First-principles data

Within HSE06, Sb on N's site in beta-Si3N4 (space group P63/m) (on the N site with 3 Si neighbours at a mean 1.74 Å, net spin 0 μB at charge +2 and 1 μB at charge +1, in a metastable form at charge +2) (remark: it has rearranged away from the named sites; one charge is never the lowest (negative U); such values missed their lab check) is found to have an energy released on relaxing charge state +2 from the equilibrium geometry of charge state +1 to its own of 1.27 eV, a S (q = +2, from the q = +1 geometry) of 30, an effective vibrational quantum ħΩ at charge +2 along the generalized coordinate Q between charge states +2 and +1 of 37 meV, an energy released on relaxing charge state +1 from the equilibrium geometry of charge state +2 to its own of 1.19 eV, a S (q = +1, from the q = +2 geometry) of 29 and an effective vibrational quantum ħΩ at charge +1 along the generalized coordinate Q between charge states +2 and +1 of 35 meV.
The reaction AlEt3 → C6H14Al* + H* (by C-H scission; AlEt3 = triethylaluminium) at a full inhibitor layer of butanethiol (bound by BuSH → C4H9S* + ½ H2; 5.9 per nm²), less one molecule per cell, on bare Mo(110) (1.54 nm² cell, gas at 10 Pa) was studied in transition-state theory on rev-vdW-DF2//r2SCAN+rVV10 (remark: not checked against measurements; an unconfirmed saddle; assumes that the H is carried off; the inhibitors move aside, over an unknown barrier; the top may be a constrained point on the way into the layer; with estimated vibrations), where its log10 of the net turnover frequency in s⁻¹ at 150 °C, neglecting competing reactions equals -17.4, its log10 of the net turnover frequency in s⁻¹ at 250 °C, neglecting competing reactions equals -14.6 and its log10 of the net turnover frequency in s⁻¹ at 350 °C, neglecting competing reactions equals -12.7.